Compound; System; Functional; Remark; Reaction energy (from the separated reactants to the adsorbed products) [eV]
amorphous HfO2 surface bearing 6.7 OH groups per nm²; reaction Si2H6 → SiH3* + SiH3*, 1.19 nm² supercell; r²SCAN+rVV10; "not checked against measurements; one patch of a glass that a learned potential made; other bonds change too"; -0.57